{"formula": "a Ge dangling bond (backed by two Si and one Ge) near the interface of SiO2 on relaxed Si0.5Ge0.5(001)", "case": "1.4 Å into the Si0.5Ge0.5 from interface 1, total charge 0, reaction: Ge-F + H2O → Ge-OH + HF", "xc": "r2SCAN+rVV10 + transition-state theory with a kT/h prefactor", "remark": "one path at one site in one model; not checked against measurements", "log10(k_forward [s⁻¹]), ZPE included, at 125 °C": 0.4, "log10(k_forward [s⁻¹]), ZPE included, at 400 °C": 5.7, "log10 of the backward rate constant in s⁻¹, including ZPE correction, at 125 °C": 2.5, "log10 of the backward rate constant in s⁻¹, including ZPE correction, at 400 °C": 7.0}
{"formula": "Si dangling bond back-bonded to two C and one O near the SiO2/3C-SiC(001) interface", "case": "0.7 Å into the 3C-SiC from interface 1, total charge 0, reaction: Si• + H2 → Si-H + H", "xc": "RPBE + transition-state theory with a kT/h prefactor", "remark": "one path at one site in one model; the same calculation in HSE06 missed its lab check", "log10(k_forward [s⁻¹]), ZPE included, at 125 °C": 3.5, "log10(k_forward [s⁻¹]), ZPE included, at 400 °C": 7.5}
{"formula": "oxygen vacancy near the interface between Al2O3 and As-terminated In0.5Ga0.5As(001)", "case": "5.2 Å into the amorphous Al2O3 from interface 1, the upper As-terminated (001) face of In0.5Ga0.5As against Al2O3, total charge 0, reaction: the O vacancy + H2 → 2 H on its cations", "xc": "HISS + transition-state theory with a kT/h prefactor", "remark": "one path at one site in one model; not checked against measurements", "log10(k_forward [s⁻¹]), ZPE included, at 125 °C": 7.5, "log10(k_forward [s⁻¹]), ZPE included, at 400 °C": 9.9, "log10 of the backward rate constant in s⁻¹, including ZPE correction, at 125 °C": -12.8, "log10 of the backward rate constant in s⁻¹, including ZPE correction, at 400 °C": -2.1}
{"formula": "Si-centred dangling bond with O₂Si back-bonds near the interface of SiO2 grown on Si(110)", "case": "1.4 Å into the amorphous SiO2 from interface 1, total charge 0, reaction: among the atoms of Si• + H2S, a step that breaks S-H and forms Si-H", "xc": "HISS + transition-state theory with a kT/h prefactor", "remark": "one path at one site in one model; a more direct path may be much lower; the reactants have a lower arrangement; not checked against measurements", "log10(k_forward [s⁻¹]), ZPE included, at 125 °C": 10.6, "log10(k_forward [s⁻¹]), ZPE included, at 400 °C": 11.8}